{"formula": "amorphous-phase Nb2O5", "case": "one H2O molecule", "xc": "rev-vdW-DF2 on r2SCAN+rVV10 geometries", "remark": "not checked against measurements; a learned potential made the glass; for the intact gas, which may also react with the glass; in some cells one of the path's saddles is unconfirmed, so the barrier may be too low, or a lower path may be missing, or what the saddle joins is unconfirmed, or the barrier is only a lower bound for its path, or counted from a lower form of the glass, or the energy may include a settling of the glass", "activation energy for diffusion, from the most stable site to the top of the easiest path through the glass (median of 5 cells) [eV]": 1.33}